{"compound": "aminated monoclinic HfO2(001) with 3.8 × 10¹⁴ cm⁻² bridging NH2 and 3.8 × 10¹⁴ cm⁻² bridging OH", "system": "O atom (in ClMoO2; bonded to Mo) of the adsorbed product of the step N-H* + MoO2Cl2 → N-MoO2Cl* + HCl, θ = 0.95 nm⁻²", "method": "HSE06 ΔSCF on r²SCAN+rVV10 geometries", "remark": "not checked against measurements; the surface is metastable, as it has a lower form; the product may have lower forms", "ΔEB(O 1s) relative to Mo-bonded O in MoO2Cl2 gas [eV]": -3.15}
{"compound": "amorphous form of InGaZnO4", "system": "O atom (bonded to 2 Ga and 1 Zn; 2.67 Å from the defect) at interstitial H (charge -1; as H on metal; nearest metals Ga at 1.8 Å, In at 2.0 Å, Ga at 2.9 Å, In at 2.9 Å and In at 3.0 Å)", "method": "r2SCAN", "remark": "not checked against measurements; a learned potential made the glass; usually not the lowest form at this charge; without the cell's charged background, about 0.2 eV higher per unit of positive charge; with the core hole its sign may differ", "initial-state ΔBE(O 1s) vs. the O mean in the defect-free film [eV]": 0.07, "O 1s binding energy shift in the initial-state approximation, relative to the same atom without the defect [eV]": 0.03}
{"compound": "bare copper(111)", "system": "reaction Ru(tmm)(CO)3 → Ru(tmm)(CO)2* + CO* (Ru(tmm)(CO)3 = tricarbonyl(trimethylenemethane)ruthenium) at a full inhibitor layer of diethyl sulfide (bound by Et2S → C4H9S* + ½ H2; 2.7 per nm²), less one molecule per cell,, 1.48 nm² of surface per supercell", "method": "r²SCAN+rVV10", "remark": "the inhibitors move aside, over an unknown barrier", "transition-state Bader charge of the reacting Cu atom [e]": 0.14, "transition-state Bader charge of the reacting Ru atom [e]": 0.63, "transition-state Bader charge of the reacting C atom [e]": 0.71}
{"compound": "GeAsSe", "space_group": "Pnna, no. 52", "system": "Sb on the Se site (Sb(Se)), chemical potentials referenced to the elemental phases", "method": "HSE06", "remark": "not checked against measurements", "formation energy for EF in the middle of the band gap [eV]": 1.65, "equilibrium charge state for a mid-gap Fermi level [e]": 0.00, "formation energy in the +1 charge state with the Fermi level at the valence band maximum [eV]": 0.94, "formation energy in the 0 charge state with the Fermi level at the valence band maximum [eV]": 1.65, "formation energy in the -1 charge state with the Fermi level at the valence band maximum [eV]": 3.08}
{"compound": "bare Mo(110)", "system": "reaction [C6H12BO2]* + MoCl5 → Cl* + [C6H12BO2]MoCl4* at a full inhibitor layer of pinacolborane (bound by HBpin → BC6H12O2* + ½ H2; 2.6 per nm²), 1.54 nm² cell", "method": "rev-vdW-DF2//r²SCAN+rVV10", "remark": "not checked against measurements; from a constrained structure, not a true saddle; the adsorbed precursor is ionized, so this holds only at about one per cell", "Ea from the adsorbed state [eV]": 3.72}
{"compound": "wurtzite gallium mononitride", "system": "H–F complex (H(i)–F(i)), charge +1, spin 1/2, about C1 symmetry, nucleus: Ga with 4 N at 1.89 to 1.94 Å, 1.89 Å from the atom with the most spin", "method": "HSE06", "remark": "a lower, rearranged state exists; the isotropic part lacks core polarization", "⁶⁹Ga isotropic hyperfine coupling [MHz]": -88.6, "Ga-69 dipolar hyperfine constant A_dip (A∥ = A_iso + 2A_dip) [MHz]": -2.12}
{"compound": "surface step CH3N(CH3)CH2CHN(CH3)CH3* + O* → CH3N(CH3)CHCHN(CH3)CH3* + OH* on the (0001) face of cobalt", "method": "harmonic transition-state theory on r²SCAN+rVV10//rev-vdW-DF2", "remark": "the same calculation in rev-vdW-DF2 missed its lab check on barriers", "log10 of the forward reaction rate per site in s⁻¹ at unit coverages and 200 °C": 2.2, "log10 of the forward reaction rate per site in s⁻¹ at unit coverages and 300 °C": 4.1, "log10 of the forward reaction rate per site in s⁻¹ at unit coverages and 400 °C": 5.5, "lg(k_rev/s⁻¹) at 300 °C, site-normalised, unit coverages": 2.5}
{"compound": "NbP (niobium monophosphide)", "space_group": "I41md, no. 109", "system": "freestanding 1.21-nm-diameter nanowire oriented along the [100] direction, 24 atoms/cell, cell formula Nb12P12", "method": "RPBE on rescaled r²SCAN geometries", "max. site magnetic moment [μ_B]": 0.64, "algebraically smallest magnetic moment on any atom (largest moment defined as positive) [μ_B]": -0.27, "net total of the atom-resolved magnetic moments (24-atom cell) [μ_B]": 1.43}
{"compound": "perovskite-type SrTiO3 in which barium replaces 4 of the strontium atoms in 8 formula units", "system": "one quasi-random cell, (001) film clamped to the lattice of SrVO3, space group P42mc, pseudocubic axes a ≤ b, single domain at 0 K and fixed strain", "method": "PBEsol", "remark": "the same calculation in r2SCAN+rVV10 missed its lab check; for one orientation of the dopants; the cell is polar, so this may be a frozen ferroelectric's response; omits the quantum motion that keeps real SrTiO3 non-polar", "ΔD/(ε0 ΔE) normal to the film between E = ±1 MV/cm": 21.0, "induced OOP polarization at 1 MV/cm (dielectrically stiffer sense) [μC/cm2]": 1.73, "out-of-plane energy storage density at 1 MV/cm (stiffer polarity) [J/cm³]": 0.86}
{"compound": "CsCl-type RhAl(110) / about 10 Å of melt-quenched TiN / CsCl-type RhAl(110) junction", "system": "minimum-energy sample out of 3 small ones, bottom layer first, close-packed directions ∥", "method": "PBEsol + Landauer transport", "remark": "the same calculation in r2SCAN missed its lab check on sharp joins of pure metals; a learned potential made the glass", "specific resistance [fΩ m²]": 9.65, "mean probability of electron backscattering at the interface [%]": 80.4, "Landauer G/A [×10¹⁵ S/m²]": 0.08327}
{"compound": "surface step CCHCHCHO* + O* → CCHCHCO* + OH* on the (110) face of tungsten", "method": "harmonic transition-state theory on optB88-vdW//rev-vdW-DF2", "remark": "the same calculation in rev-vdW-DF2 missed its lab check on barriers", "log10 of the forward reaction rate per site in s⁻¹ at unit coverages and 200 °C": -3.7, "log10 of the forward reaction rate per site in s⁻¹ at unit coverages and 300 °C": -0.8, "log10 of the forward reaction rate per site in s⁻¹ at unit coverages and 400 °C": 1.3, "lg(k_rev/s⁻¹) at 300 °C, site-normalised, unit coverages": 5.0}
{"compound": "uncovered TiN(100) surface", "system": "reaction SiMe2(NMe2)2 → SiMe2(NMe2)* + NMe2* (dissociative adsorption), slab model with a 1.16 nm² lateral cell", "method": "r²SCAN+rVV10", "remark": "crowded by its periodic images; its electronic state is in doubt", "zero-point correction to Ea from the adsorbed state [eV]": -0.04}
{"compound": "HBr(ads) on β-Si3N4(0001), surface termination 6.0 NH2/nm² + 6.0 NH/nm²", "system": "0.67 intact molecules per nm²", "method": "ωB97M-V//r²SCAN+rVV10", "remark": "not checked against measurements; at best metastable, as a reacted form is lower in r2SCAN+rVV10", "adsorption energy (negative if bound) [eV]": -0.20}
{"compound": "rutile germanium(IV) oxide", "space_group": "P42/mnm, no. 136", "system": "W on the Ge site (W(Ge)), charge +2, atom: Ge with 6 O at 1.84 to 1.95 Å, 3.0 Å from the defect", "method": "HSE06 ΔSCF on r²SCAN geometries", "remark": "such values missed their lab check", "ΔEB(Ge 2p) relative to the perfect crystal [eV]": 0.88}
{"compound": "Al(NEt2)3 adsorbed on α-cristobalite SiO2(101) with 4.9 single silanols per nm²", "system": "0.61 intact molecules per nm²", "method": "r²SCAN+rVV10", "remark": "at best metastable, as a reacted form is lower in r2SCAN+rVV10", "q_ads (Bader, net) [e]": 0.21, "vacuum level shift upon adsorption [eV]": -0.43}
{"compound": "Ge(110) covered with hydrogen except at the reacting site", "system": "band of the scissor of PH2 bonded to Ge (one mode per cell) at the reacting site after the step PH3(g) → PH2* + H* (at two bonded surface atoms (bare Ge and bare Ge)), computational cell 1.4 nm² in area", "method": "PBEsol", "remark": "not checked against measurements; the product may have lower forms", "out-of-plane IR intensity per cell [km/mol]": 0.3}